Calculated properties

compound & space group & method & net magnetization per magnetic atom after relaxation of the spin directions [Bohr magnetons] \\
\hline
Fe₄Ge₃O₁₂ & P1, #1 & r2SCAN+U & 0.00 \\
TiV₂O₄ & Fd3̄m, #227 & r2SCAN+U & 0.00 \\
pyrochroite manganese(II) hydroxide & - & r2SCAN+U & 0.00 \\